First-principles data

formula, symmetry, functional, formation energy [eV per atom]
NiRu2, No. 164, SevenNet-0 (machine-learned potential), 0.13